TASK gives NaLiZnS2 (P3m1) (at the lattice parameters of NaLiZnSe2) an electron band mass of 0.30 m_0.

vdW-DF3-opt2 predicts that CH4N2O (P21212) (pressurized to 1 GPa) has an electron band mass of 1.98 m_0.

mBEEF predicts that CaAg2C2O6 (P-3) has an electron band mass of 0.66 m_0.

HLE17 gives C12H30I4N2 (C2/m) (remark: doubtful) an electron band mass of 4.43 m_0.